DFT results

Q: What does SevenNet-l3i5 (machine-learned potential) give for V2W3Zr (No. 65)?
A: The lowest optical phonon at the zone centre (negative if imaginary) is 28.78 cm⁻¹.

Q: What does SevenNet-0 (machine-learned potential) give for Co2RuSi6 (No. 164)?
A: The lowest optical phonon at the zone centre (negative if imaginary) is 73.40 cm⁻¹.

Q: What does PET-MAD-S 1.6 (machine-learned potential) give for HgPb5S3Te3 (No. 156)?
A: The lowest optical phonon at the zone centre (negative if imaginary) is -29.85 cm⁻¹.

Q: What does MACE-MPA-0 (machine-learned potential) give for CHfNW (No. 160)?
A: The lowest optical phonon at the zone centre (negative if imaginary) is 53.64 cm⁻¹.

Q: What does GGA-PBEsol give for CsF4Lu (No. 166)?
A: The lowest optical phonon at the zone centre (negative if imaginary) is 52.14 cm⁻¹.

Q: What does PET-MAD-S 1.6 (machine-learned potential) give for C2NbSi (No. 6)?
A: The lowest optical phonon at the zone centre (negative if imaginary) is 85.89 cm⁻¹.

Task: estimate the PET-MAD-S 1.6 (machine-learned potential) result for Pb3Y (No. 221).
Answer: lowest optical phonon at the zone centre (negative if imaginary) 58.78 cm⁻¹

Q: What does MACE-MPA-0 (machine-learned potential) give for Ag4Bi3Sb (No. 187)?
A: The lowest optical phonon at the zone centre (negative if imaginary) is 33.60 cm⁻¹.

Q: What does SevenNet-0 (machine-learned potential) give for scheelite-type cerium(IV) germanate?
A: The lowest optical phonon at the zone centre (negative if imaginary) is 117.3 cm⁻¹.

Task: estimate the PET-OMAD-S (machine-learned potential) result for tetragonal PbTiO3 (P4mm) (-1.5% uniaxial strain along [100]).
Answer: lowest optical phonon at the zone centre (negative if imaginary) 94.47 cm⁻¹

Task: estimate the MACE-MPA-0 (machine-learned potential) result for BaO6SrZr2 (No. 160).
Answer: lowest optical phonon at the zone centre (negative if imaginary) -135.0 cm⁻¹

Task: estimate the GGA-PBE result for InGaPSb (Pmm2) (-2.4% biaxial strain in the (001) plane).
Answer: lowest optical phonon at the zone centre (negative if imaginary) 48.08 cm⁻¹

Task: estimate the LDA result for wurtzite GaSb (P63mc).
Answer: lowest optical phonon at the zone centre (negative if imaginary) 36.46 cm⁻¹

Task: estimate the PET-OMat-S (machine-learned potential) result for NbP (niobium monophosphide) (No. 187) (fixed MoP cell).
Answer: lowest optical phonon at the zone centre (negative if imaginary) 425.8 cm⁻¹

Task: estimate the Tersoff (force field) result for a nanosheet of BN (boron nitride) (in-plane strain: +2.4%, biaxial).
Answer: lowest optical phonon at the zone centre (negative if imaginary) 894.4 cm⁻¹

Task: estimate the PET-OMat-S (machine-learned potential) result for Cd7Pd3 (No. 229).
Answer: lowest optical phonon at the zone centre (negative if imaginary) -28.97 cm⁻¹